According to PET-OMAD-S (machine-learned potential), monoclinic Cu4Zn2SnPbS8 [Pm] has a bulk modulus B of 71 GPa.
At the EAM (force field) level, monoclinic Mg2Pd5Ag2Au3 [C2/m] shows a bulk modulus B of 135 GPa.
According to DFT-PBEsol, tetragonal Nb3WRh4Ni8 [I4/mmm] has a bulk modulus B of 255 GPa.
According to EAM (force field), orthorhombic CoPd2 [Immm] has a bulk modulus B of 202 GPa.